{"formula": "indium monoantimonide-I", "case": "point defect Mn_In", "xc": "HSE06 hybrid DFT", "remark": "this charge state isn't settled", "nearest-neighbour Mn–Sb distance, charge state -1 [angstrom]": 2.73, "Mn dopant offset from the lattice site at q = -1 [angstrom]": 0.09}